Compound; Method; Remark; Thermochemical threshold Eth(0 K) [eV]
gas-phase dissociative electron attachment e⁻ + MoCl2(NMe2) → MoCl(NMe2)⁻ + Cl; PBE0-D3(BJ)//ωB97X-D3(BJ); "not checked against measurements; a ground state's spin is unsure"; 3.23
fragmentation of gaseous GaH(NH2)2 into GaH(NH2) and NH2⁻ upon electron capture; PBE0-D3(BJ)//ωB97X-D3(BJ); not checked against measurements; 3.21